Simulation summary

Co3NiSi8 [R-3m] (under uniaxial strain of +1% in the [11-20] direction, other dimensions fixed) was studied in GFN1-xTB (tight binding), where its energy relative to the unstrained cell equals 0.947 meV/atom and its uniaxial stress, positive in tension equals 2.045 GPa.